| Compound | Symmetry | Case | Functional | Remark | Surface energy [J/m2] |
|---|---|---|---|---|---|
| rhombohedral Pd6Ra9O2(02-21) surface | R-3, rhombohedral | - | r²SCAN | - | 0.44 |
| orthorhombic Be3Cd2Se4S(510) surface | Cmc21, orthorhombic | - | r2SCAN+rVV10 | - | 0.54 |
| Fe3Te4 | C2/c | (311) surface | r²SCAN | perhaps lowered by a distortion | 0.38 |
| orthorhombic Al9Co3Y2(100) surface | Cmcm, orthorhombic | NM calculation | r²SCAN | - | 1.76 |